| Formula | Case | Method | Remark | Mean energy of the third-lowest majority-spin Ta d conduction-band level relative to the VBM [eV] | Bottom of the third-lowest majority-spin Ta d level in the conduction band (above the valence band edge) [eV] | Top of the third-lowest majority-spin Ta d level in the conduction band (above the valence band edge) [eV] | Filling of the third-lowest conduction-band Ta d level (majority spin) [%] | Share on Ta of the third-lowest majority-spin Ta d level in the conduction band [%] |
|---|---|---|---|---|---|---|---|---|
| rutile GeO2 (P42/mnm) with Ta on 2.08% of the Ge sites (7.5×10²⁰ cm⁻³) | periodic array of neutral dopants, at the undoped r2SCAN lattice, no spin-orbit coupling | r2SCAN | not checked against measurements; dopant states pin the Fermi level, so the carrier count is an estimate | 4.87 | 4.82 | 4.91 | 0.0 | 63 |